Simulation summary

Task: estimate the r2SCAN result for zirconium on an aluminum site at a coherent twin boundary (CTB) on (111) in cubic scandium trialuminide (Al$_3$Sc) [Pm-3m, no. 221].
Answer: m_Zr at the fault-plane nearest site 0.63 μ_B

Task: estimate the r2SCAN result for vacancy-assisted Zr migration in tetragonal titanium trialuminide (TiAl$_3$) [I4/mmm, no. 139] (substitutional on the Al site, paired with V_Al).
Answer: μ(Zr) at the transition state 0.04 μ_B, relaxation volume ΔV$_{rel}$ at the transition state 11.2 Å³, minimum Zr-Al distance at the transition state 2.69 Å and minimum Zr-Ti distance at the transition state 2.82 Å

Q: What does r2SCAN give for an extra Zr atom in amorphous Ti37Al27C36 (relaxed from the largest voids, mean over sites) (remark: a learned potential made the glass)?
A: The atomic magnetic moment of Zr at a local energy minimum is 0.0 μ_B and the shortest interatomic distance from Zr after relaxation is 2.26 Å.